Simulation summary

## (Sc, Ta) co-doped rutile TiO2 with 1 Sc and 1 Ta on Ti sites in 8 formula units, lowest arrangement found, stress-free, space group P1, the ideal rutile cell's axes a ≤ b, single domain at 0 K and fixed strain
GGA-PBEsol results
remark: the same calculation in r2SCAN+rVV10 missed its lab check; functionals give different space groups; the cell is polar, so this may be a frozen ferroelectric's response; undoped rutile TiO2 comes out much too soft
orientationally averaged static dielectric constant: 190
static relative permittivity along the a axis: 211
zero-frequency dielectric constant for E ∥ b: 216
c-axis static dielectric constant: 142

## amorphous InGaZnO4 quenched at 3 K/ps, In atom (bonded to 5 O; 2.50 Å from the defect) (the lower in shift of 2 such) at an O vacancy holding two H (charge +2; as one H on metal and a hydroxyl; the missing O was bonded to 2 In and 1 Zn; nearest metals In at 2.1 Å, Zn at 2.1 Å, In at 2.2 Å, Ga at 2.9 Å and Zn at 3.4 Å)
r²SCAN results
remark: not checked against measurements; a learned potential made the glass; without the cell's charged background, about 0.2 eV higher per unit of positive charge; with the core hole its sign may differ
In 1s XPS binding energy shift (initial-state approximation) referenced to the mean of all In sites in the defect-free film: 0.52 eV
ΔEB(In 1s, initial state) with respect to the same site in the defect-free cell: 0.60 eV

## dissociative ionization of gas-phase H2CN by electron impact to give HCN⁺ + H + 2e⁻, parent molecule: methaniminyl radical
PBE0-D3(BJ)//ωB97X-D3(BJ) results
remark: not checked against measurements
thermodynamic threshold energy at 0 K: 14.71 eV

## a free-standing (100) film of 6 cation layers cut from antipolar orthorhombic (Pbca) ZrO2, indexed on a 10.1 × 5.3 × 5.1 Å cell, with 1 × (O replaced by 2 F) on each face per 27 Å² cell
r2SCAN+rVV10 results
remark: not checked against measurements
surface stress component parallel to the 5.08 Å lattice vector (positive = tensile): -1.35 N/m
in-plane surface stress normal to the 5.08 Å lattice vector (positive = tensile): 0.56 N/m
unsigned shear surface stress along the cell's 5.08 Å side: 0.01 N/m

## splitting of gaseous ZnCl⁻ into a neutral zinc atom and a singly charged chlorine anion
ωB97M-V//ωB97X-D3(BJ) results
remark: not checked against measurements
dissociation energy D_0: 0.69 eV

## reaction BCl2(NH2)(g) + e⁻ → BCl(NH2)(g) + Cl⁻(g)
CCSD(T)//ωB97X-D3(BJ) results
remark: not checked against measurements
thermodynamic threshold energy at 0 K: 1.62 eV

## alpha-quartz SiO2 (space group P3221), Br on O's site, net spin 0 μB at charge +1 and 1 μB at charge 0
DD-r2SCAN results
remark: such values missed their lab check
vertical photoionization energy for electron emission from charge state 0: 6.78 eV
Eem^vert (h⁺ capture, initial q = 0): 3.80 eV

## polar dissociation of an isolated Ge(OH)3 molecule to Ge(OH)2⁺ and OH⁻ by electron impact
PBE0-D3(BJ)//ωB97X-D3(BJ) results
remark: not checked against measurements
thermodynamic threshold energy at 0 K: 10.08 eV